DFT results

- NaLiHg [P-6m2]: PBE (remark: without LO-TO splitting) maximum zone-center phonon frequency (no LO-TO splitting) 249 cm⁻¹
- WHfO₅ [I4mm]: PET-OMat-S (machine-learned potential) (remark: without LO-TO splitting) maximum zone-center phonon frequency (no LO-TO splitting) 991 cm⁻¹
- rutile-type ZrO₂, +3.6% equibiaxial strain in (001): PBEsol (remark: without LO-TO splitting) maximum zone-center phonon frequency (no LO-TO splitting) 708 cm⁻¹; vs experiment: unstrained ZrO2 (monoclinic, P21/c): highest zone-centre phonon 757 cm⁻¹ (highest Raman-active mode, Raman spectroscopy)
- Al5P2As3 [R3m]: GFN1-xTB (tight binding) (remark: without LO-TO splitting) maximum zone-center phonon frequency (no LO-TO splitting) 428 cm⁻¹
- TiCrO3 [R3c]: PET-OMat-S (machine-learned potential) (remark: without LO-TO splitting) maximum zone-center phonon frequency (no LO-TO splitting) 702 cm⁻¹
- In4TeSeS2 [P3m1]: LDA (remark: without LO-TO splitting) maximum zone-center phonon frequency (no LO-TO splitting) 263 cm⁻¹
- SnSSe, isolated sheet, in-plane εxx = εyy = +1.6%: PBE+rVV10L (remark: without LO-TO splitting) maximum zone-center phonon frequency (no LO-TO splitting) 313 cm⁻¹
- Ir2Ni6GeSi3 [Pm]: SevenNet-l3i5 (machine-learned potential) (remark: without LO-TO splitting) maximum zone-center phonon frequency (no LO-TO splitting) 420 cm⁻¹
- Ta₂Sr₂O₇ [Fd3̄m]: MACE-MPA-0+D3(BJ) (machine-learned potential) (remark: without LO-TO splitting) maximum zone-center phonon frequency (no LO-TO splitting) 805 cm⁻¹
- ZrN [Fm3̄m], with the lattice vectors of TiN: PBE (remark: without LO-TO splitting) maximum zone-center phonon frequency (no LO-TO splitting) 714 cm⁻¹
- NiCo₇Ta₄ [C2/m]: EAM (force field) (remark: without LO-TO splitting) maximum zone-center phonon frequency (no LO-TO splitting) 423 cm⁻¹
- SbNbC₂ [P6₃mc]: PET-OMat-S (machine-learned potential) (remark: without LO-TO splitting) maximum zone-center phonon frequency (no LO-TO splitting) 685 cm⁻¹
- CrLaO₃ [P6₃/mmc]: SevenNet-0 (machine-learned potential) (remark: without LO-TO splitting) maximum zone-center phonon frequency (no LO-TO splitting) 653 cm⁻¹
- ZnMg₂Si₂ [P2/c]: PET-OMAD-S (machine-learned potential) (remark: without LO-TO splitting) maximum zone-center phonon frequency (no LO-TO splitting) 389 cm⁻¹
- GeBi₂Te₄, isolated sheet: MACE-MPA-0 (machine-learned potential) (remark: without LO-TO splitting) maximum zone-center phonon frequency (no LO-TO splitting) 189 cm⁻¹
- TiTaMoAl9 [Fmm2]: MACE-MPA-0 (machine-learned potential) (remark: without LO-TO splitting) maximum zone-center phonon frequency (no LO-TO splitting) 362 cm⁻¹